1. rhombohedral AlZr3Ti2 in #155, neutral Ti-on-Zr antisite defect (Ti_Zr), 24-atom cell, chemical potentials of the pure elements: PET-OMat-S (machine-learned potential) formation energy E_f -0.05 eV
2. Al3GaN4 in Pm-3m, neutral Ga-on-Al antisite, 32-atom cell, from the pure elements: DFT (PBEsol) formation energy E_f 2.52 eV
3. Sn4As3 in R-3m, neutral As vacancy (site 1 of 2), 28-atom cell, Sn-rich: DFT (PBE) formation energy E_f 0.94 eV
4. triclinic SiGe in #1, neutral vacancy on the Ge sublattice (V_Ge) (site 2 of 4), supercell size: 32 atoms, chemical potential limit: Ge-rich: MACE-MPA-0 (machine-learned potential) formation energy E_f 2.04 eV
5. rhombohedral NiCoCr2Sb2 in #160, neutral vacancy on the Co sublattice (V_Co), 24-atom cell, chemical potentials of the pure elements: PET-OMat-S (machine-learned potential) formation energy E_f 0.85 eV
6. orthorhombic CaLiN in #62, neutral vacancy on the Ca sublattice (V_Ca), 24-atom cell, chemical potentials of the pure elements: r2SCAN meta-GGA formation energy E_f 4.48 eV
7. orthorhombic osmium diboride in #59, neutral vacancy on the B sublattice (V_B), supercell size: 24 atoms, chemical potential limit: B-rich: DFT (PBE) formation energy E_f 0.90 eV
8. monoclinic LiPS3 in #12, neutral S-on-Li antisite defect (S_Li), 30-atom cell, chemical potentials of the pure elements: DFT (PBE) formation energy E_f 4.23 eV
9. niobium(IV) sulfide (NbS2), neutral S-on-Nb antisite defect (S_Nb) in a sheet, supercell size: 36 atoms, chemical potential limit: S-rich: PET-OMat-S (machine-learned potential) formation energy E_f 1.45 eV
10. Sb2STe2, neutral vacancy on the Sb sublattice (V_Sb) (6-fold site) in a sheet, 35-atom cell, chemical potentials of the pure elements: SevenNet-l3i5 (machine-learned potential) formation energy E_f 0.60 eV
11. GeSi13 in R3m, neutral Si vacancy (site 3 of 13), 42-atom cell, Si-rich: DFT (PBEsol) (remark: doubtful: it includes the strain energy of another functional's geometry) formation energy E_f 3.50 eV
12. cubic HgV6Ge in #200, neutral Ge-on-Hg antisite defect (Ge_Hg), 32-atom cell, chemical potentials of the pure elements: vdW-DF2 (remark: doubtful: it includes the strain energy of another functional's geometry) formation energy E_f -2.77 eV
13. α-diplatinum silicide, neutral vacancy on the Si sublattice (V_Si), supercell size: 24 atoms, chemical potential limit: Si-rich: PET-OMat-S (machine-learned potential) formation energy E_f 2.25 eV
14. Zn2TeSe in P-4m2, neutral Zn-on-Te antisite, 32-atom cell, from the pure elements: r2SCAN meta-GGA formation energy E_f 3.06 eV
15. triclinic SnPbTe2 in #2, neutral Sn-on-Pb antisite defect (Sn_Pb), 32-atom cell, chemical potentials of the pure elements: DFT (PBE) formation energy E_f 0.25 eV
16. monoclinic Ti2Ta3C5 in #12, neutral vacancy on the C sublattice (V_C) (site 3 of 3), 30-atom cell, chemical potentials of the pure elements: PET-OMat-S (machine-learned potential) formation energy E_f 0.66 eV